First-principles data

formula & case & theory & remark & σ$_{ion}$ (total, electron impact, 100 eV) [Å²] & σ$_{ion}$ (total, electron impact, 200 eV) [Å²] & σ$_{ion}$ (total, electron impact, 500 eV) [Å²] & σ$_{ion}$ (total, electron impact, 1000 eV) [Å²] \\
\hline
gaseous PN & name: phosphorus mononitride & binary-encounter-Bethe (BEB) theory on Hartree-Fock orbitals with an ωB97M-V threshold & not checked against measurements & 4.65 & 3.63 & 2.10 & 1.26 \\